Computed values

formula  case  functional  remark  thermodynamic charge-state transition energy (-1/-2) measured from the valence band top of 4H-SiC [eV]  -1/-2 charge-transition level with respect to the 4H-SiC CBM, positive below it [eV]  -1/-2 CTL referenced to the VBM of amorphous SiO2 [eV]  energy from the -1/-2 transition level up to the amorphous SiO2 CBM [eV]
interstitial carbon near the interface of nitridated SiO2 on 4H-polytype SiC(11-20)  0.9 Å into the 4H-SiC from interface 2, bonded to 1 O at charge +2, bonded to 1 N + 3 Si at charge -2  hybrid DFT (HSE06)  one site in one model; includes a wider rearrangement of the stack; this method missed its lab check  3.06  0.08  5.65  1.82